Relaxed structures from a DFT study of the aqueous cleavage of the Ge-O bond of Ge(OH)3-OSiH3 (a cluster model of SiGe's oxide) by acid hydrolysis with H3O⁺; 1 further explicit water

They can include metastable forms and fragments. Learned potentials proposed many of the starting structures.

The reactants' complex (1 Ge, 11 H, 6 O and 1 Si atoms, charge +1, singlet), relaxed in B3LYP-D4 in a continuum of water:
19
pbc="F F F"
O -0.365 -1.476 -1.071
Ge -0.242 -1.38 0.709
O 1.46 -0.904 0.891
O -0.706 -2.856 1.552
O -1.335 -0.17 1.356
Si -1.742 1.415 1.089
O 0.47 0.655 -2.313
O 1.965 1.401 -0.506
H -1.219 -1.821 -1.385
H 1.77 -0.936 1.812
H -0.155 -3.621 1.314
H -2.743 1.776 2.117
H -2.32 1.571 -0.267
H -0.543 2.279 1.215
H 1.148 1.042 -1.553
H 0.103 -0.207 -1.926
H 0.983 0.431 -3.111
H 1.877 0.634 0.114
H 1.593 2.166 -0.036

The products' complex (1 Ge, 11 H, 6 O and 1 Si atoms, charge +1, singlet), relaxed in B3LYP-D4 in a continuum of water:
19
pbc="F F F"
O -1.444 -0.777 0.313
Ge -0.123 -1.377 1.348
O 0.508 -0.172 2.472
O -0.566 -2.705 2.418
O -0.547 1.212 -1.257
Si -0.443 2.783 -0.686
O 1.343 -0.313 -1.937
O 1.053 -1.857 0.084
H -2.257 -0.582 0.81
H 0.718 0.671 2.036
H -0.907 -3.48 1.94
H 0.141 2.786 0.677
H -1.792 3.394 -0.654
H 0.437 3.495 -1.637
H -1.01 0.538 -0.688
H 1.135 -0.782 -2.766
H 1.284 -0.986 -1.163
H 1.881 -2.224 0.439
H 0.587 0.376 -1.749

The reactants' complex (1 Ge, 11 H, 6 O and 1 Si atoms, charge +1, singlet), relaxed in B3LYP-D4 in a continuum of water:
19
pbc="F F F"
O -2.139 0.234 -1.324
Ge -0.712 0.922 -0.561
O -0.876 2.523 0.144
O -0.109 -0.178 0.774
O 0.534 0.93 -1.769
Si 2.18 0.855 -1.968
O -1.392 -0.245 2.926
O 0.79 -2.42 0.11
H -2.921 0.238 -0.745
H -1.665 2.62 0.706
H -0.648 -0.223 1.677
H 2.669 -0.48 -1.549
H 2.441 1.071 -3.407
H 2.838 1.906 -1.156
H -0.843 -0.563 3.663
H -2.139 -0.864 2.878
H 1.581 -2.29 -0.442
H 0.165 -2.906 -0.454
H 0.248 -1.129 0.496

An intermediate (1 Ge, 11 H, 6 O and 1 Si atoms, charge +1, singlet), relaxed in B3LYP-D4 in a continuum of water:
19
pbc="F F F"
O 0.125 1.063 1.451
Ge -0.718 0.007 0.261
O -1.842 0.765 -0.894
O -0.806 -1.74 0.576
O 0.787 -0.126 -0.817
Si 1.258 -1.357 -1.835
O 2.199 1.728 0.143
O -2.436 0.291 1.578
H -0.475 1.551 2.038
H -1.402 0.923 -1.744
H -1.596 -2.003 1.074
H 0.091 -1.853 -2.601
H 1.863 -2.472 -1.07
H 2.266 -0.782 -2.755
H 1.805 0.953 -0.422
H 1.517 1.71 0.897
H 3.064 1.449 0.501
H -3.293 0.06 1.179
H -2.407 -0.166 2.437

An intermediate (1 Ge, 11 H, 6 O and 1 Si atoms, charge +1, singlet), relaxed in B3LYP-D4 in a continuum of water:
19
pbc="F F F"
O -0.806 1.207 -1.509
Ge 0.445 0.113 -0.888
O 1.955 0.742 -0.198
O 0.229 -1.639 -1.06
O -0.536 0.076 0.798
Si -1.774 1.126 1.316
O 1.456 0.278 -2.702
O 0.23 -1.736 2.347
H -0.527 1.714 -2.288
H 1.889 0.842 0.766
H 0.727 -2.002 -1.811
H -1.293 2.514 1.191
H -2.988 0.887 0.514
H -1.989 0.756 2.731
H 2.367 -0.068 -2.712
H 1.009 -0.095 -3.483
H -0.231 -0.684 1.46
H 0.142 -1.49 3.283
H -0.304 -2.542 2.242
